{"compound": "O vacancy with one H inside, in amorphous InGaO (cation ratio In:Ga = 1:2)", "system": "average of 5 sites, each coordinated by 3 Ga", "method": "hybrid DFT (HSE06)", "remark": "a learned potential made the glass; not checked against measurements", "ΔE_r per H, empty vacancy (charge 0) + H2(g) → filled vacancy (charge +1), Fermi level at the conduction-band minimum, negative = exothermic [eV]": -0.48, "ΔE_r per H, empty vacancy (charge +2) + H2(g) → filled vacancy (charge +1), Fermi level at the conduction-band minimum, negative = exothermic [eV]": -0.51}